Calculated properties

| Compound | Space group | Case | Functional | Refractive index at 589 nm, if that lies below the direct gap | Birefringence at 589 nm, if that lies below the direct gap |
|---|---|---|---|---|---|
| tetragonal TaKSi<sub>2</sub>O<sub>7</sub> | P4bm, no. 100 | gap: own, wavelength: 589, thickness: 500 | r²SCAN with independent particles and r²SCAN's gap, at 589 nm | 1.79 | 0.089 |